[DFT-r2SCAN] Nb5InC2 in Immm, (012) surface: surface energy per unit area = 2.21 J/m^2
[DFT-r2SCAN] LuGaN2 in Pna21, (320) surface: surface energy per unit area = 1.57 J/m^2
[DFT-r2SCAN] La5N4F(1 0 5) surface in Immm, no. 71: surface energy per unit area = 0.77 J/m^2
[DFT-r2SCAN] ZnNi3B2(1 1 -2) surface in C2/m, no. 12, without spin polarization: surface energy per unit area = 1.97 J/m^2
[r²SCAN+U] FeGa2P3O12(1 1 1) surface in C2, no. 5: surface energy per unit area = 1.00 J/m^2
[DFT-r2SCAN] RhFe2B2(1 0 0) surface in P4/mbm, no. 127: surface energy per unit area = 2.35 J/m^2
[r²SCAN+rVV10] BiAgSr(10-11) surface in P63/mmc, no. 194: surface energy per unit area = 0.69 J/m^2
[DFT-r2SCAN] FeCo2Al4 in I4/mmm, (213) surface: surface energy per unit area = 2.17 J/m^2
[DFT-r2SCAN] FeMn3ScYGe4(0 1 2) surface in Pmm2, no. 25: surface energy per unit area = 1.26 J/m^2
[r²SCAN+rVV10] AlVFe2(3 3 1) surface in Fm-3m, no. 225, without spin polarization: surface energy per unit area = 3.97 J/m^2
[DFT-r2SCAN] Ni9GaB8 in Cmcm, (112) surface, no spin: surface energy per unit area = 1.98 J/m^2
[r²SCAN+rVV10] SO2(1 0 1) surface in Aea2, no. 41: surface energy per unit area = 0.24 J/m^2